NaBa2NpO6 (C2/m); r2SCAN meta-GGA; distance to the next conduction band 0.93 eV; hole mass 4.4 m_e; hole density of states mass 7.3 m_e; effective density of valence states at 300 K 4.9e+20 per cm³; distance to the next valence band 0.09 eV
Ba2CdUO6 (Fm-3m); r2SCAN meta-GGA; distance to the next conduction band 0.87 eV; hole mass 1.3 m_e; hole density of states mass 11 m_e; effective density of valence states at 300 K 9.3e+20 per cm³; distance to the next valence band 0.00 eV
Li2PmNpO6 (R-3); r2SCAN meta-GGA; distance to the next conduction band 0.82 eV; hole mass 3.3 m_e; hole density of states mass 12 m_e; effective density of valence states at 300 K 1e+21 per cm³; distance to the next valence band 0.01 eV
Rb3PaF8 (I4/mmm); r2SCAN meta-GGA; distance to the next conduction band 0.00 eV; hole mass 33 m_e; hole density of states mass 26 m_e; effective density of valence states at 300 K 3.4e+21 per cm³; distance to the next valence band 0.00 eV